Computed values

BaScSe2F (P4/mmm), at 600 kelvin
functional: r²SCAN
single-grain lattice thermal conductivity κl (a axis, 100 nm grain): 1.6 W/mK
phonon thermal conductivity in the b direction inside one 100 nm grain: 1.6 W/mK
phonon thermal conductivity in the c direction inside one 100 nm grain: 3.1 W/mK

AgAlSnTe4 (I-4), at 300 kelvin
functional: r2SCAN+rVV10
single-grain lattice thermal conductivity κl (a axis, 100 nm grain): 1.3 W/mK
phonon thermal conductivity in the b direction inside one 100 nm grain: 1.3 W/mK
phonon thermal conductivity in the c direction inside one 100 nm grain: 1.4 W/mK

FeVSbO6 (P42nm), at 600 kelvin
functional: r2SCAN+U
single-grain lattice thermal conductivity κl (a axis, 100 nm grain): 5.0 W/mK
phonon thermal conductivity in the b direction inside one 100 nm grain: 5.0 W/mK
phonon thermal conductivity in the c direction inside one 100 nm grain: 5.3 W/mK

Ba2CuZnO2Se2 (P3m1), at 300 kelvin
functional: r²SCAN
single-grain lattice thermal conductivity κl (a axis, 100 nm grain): 2.2 W/mK
phonon thermal conductivity in the b direction inside one 100 nm grain: 2.2 W/mK
phonon thermal conductivity in the c direction inside one 100 nm grain: 0.99 W/mK

SmOF (Pnma), at 300 kelvin
functional: r²SCAN
single-grain lattice thermal conductivity κl (a axis, 100 nm grain): 1.7 W/mK
phonon thermal conductivity in the b direction inside one 100 nm grain: 2.2 W/mK
phonon thermal conductivity in the c direction inside one 100 nm grain: 1.9 W/mK

ZnSnGe2O6 (C2/c), at 300 K
functional: r²SCAN
single-grain lattice thermal conductivity κl (a axis, 100 nm grain): 1.1 W/mK
phonon thermal conductivity in the b direction inside one 100 nm grain: 0.70 W/mK
phonon thermal conductivity in the c direction inside one 100 nm grain: 1.7 W/mK

ordered ZnGe0.5Si0.5N2 (I-42m), at 300 kelvin
functional: r²SCAN
single-grain lattice thermal conductivity κl (a axis, 100 nm grain): 20 W/mK
phonon thermal conductivity in the b direction inside one 100 nm grain: 20 W/mK
phonon thermal conductivity in the c direction inside one 100 nm grain: 14 W/mK

CrTi2S6 (C2/m), at 600 kelvin
functional: r2SCAN+rVV10
remark: metallic, and in good metals electrons carry most of the heat; the lattice part leaves out scattering by electrons, so may be too high
single-grain lattice thermal conductivity κl (a axis, 100 nm grain): 2.3 W/mK
phonon thermal conductivity in the b direction inside one 100 nm grain: 5.2 W/mK
phonon thermal conductivity in the c direction inside one 100 nm grain: 1.9 W/mK